DFT results

According to DFT (LDA), MgZn4S3Se2 in R3m has an E_f of -0.92 eV per atom.
At the revTPSS level, Ga2Ag2Sc in I4/mmm, no. 139 (constrained to the YAg2Ga2 lattice) shows a mean density of states in a window of roughly ±0.2 eV centred on E_F of 0.571 states/eV per atom.
At the SevenNet-l3i5 (machine-learned potential) level, Ca4Ga6O13 in I-43m shows a V/N of 16.3 Å3/atom.
According to PET-MAD-S 1.6 (machine-learned potential), SrP4 in P21/c, no. 14 has an E_f of -0.59 eV per atom.
At the DFT (LDA) level, Hf4CO3 in Pm-3m, no. 221 shows a mean density of states in a window of roughly ±0.2 eV centred on E_F of 0.404 states/eV per atom.
At the rVV10 level, Ga3InTe2S2 in P3m1, no. 156 (at 1.5 GPa) shows a lowest zone-center optical phonon frequency (negative if imaginary) of 24.42 cm-1.
According to PET-OMAD-S+D3(BJ) (machine-learned potential), ordered AlAs0.75Sb0.25 in Pmm2, no. 25 (at 1.5 GPa) has a V/N of 23.1 Å3/atom.
According to DFT (LDA), SrPH in R3m, no. 160 has an average electron effective mass of 0.38 m0.
At the MS-PBEl level, AlTlPAs in R3m, no. 160 shows an E_f of -0.17 eV per atom.
According to AM05, BaNi2Ti2O7 in I4/mmm (remark: not the ground state) has a mean density of states in a window of roughly ±0.4 eV centred on E_F of 0.276 states/eV per atom, a spin polarization near the Fermi level of -6.74 % and a largest atomic spin magnetic moment of 1.384 Bohr magnetons.
According to PET-OMat-S (machine-learned potential), PtV2C in R3m, no. 160 has a c44 of 83.03 GPa, a Poisson's ratio ν_H in the Hill approximation of 0.298, an aggregate compressional wave velocity V_P of 5.806 km s⁻¹, a transverse sound velocity v_t of the polycrystalline aggregate of 3.115 km s⁻¹ and a Debye temperature Θ_D from the average sound velocity of 453.2 K.
According to DFT (PBEsol), OsMn2Si in Pmmm, no. 47 (remark: doubtful) has an E_f of -0.25 eV per atom.